{"formula": "(10-10)-oriented 180° domain wall in Al0.796B0.204N with the wurtzite structure", "case": "zigzag IDB* wall, 1 random configuration, cell size 216 sites", "xc": "PBEsol on r2SCAN+rVV10 geometries", "remark": "not checked against measurements", "domain wall formation energy per unit area [mJ/m²]": 239}